| Crystal | Symmetry | Case | Method | Result |
|---|---|---|---|---|
| CdHgIn2F10 | P-1 | - | HSE06 hybrid DFT | calculated direct band gap 4.195 eV |
| BeCu<sub>2</sub>Cl<sub>4</sub> | I-42m | under an applied pressure of 4 GPa | PET-OMat-S (machine-learned potential) | mean atomic volume 18.6 A^3/atom |
| Ge2BiNbO6 | R3 | - | HSE06 hybrid DFT | calculated energy band gap 2.60 eV |
| Ga<sub>2</sub>AlBP<sub>4</sub> | Amm2 | uniaxial [010] strain of -4.5% | r2SCAN+D4 | lowest Γ-point phonon frequency excluding acoustic modes (imaginary reported as negative) 82.25 cm⁻¹ |